## tetragonal TiV<sub>2</sub>Al (I4/mmm, #139)
PBEsol results
bulk modulus: 153 GPa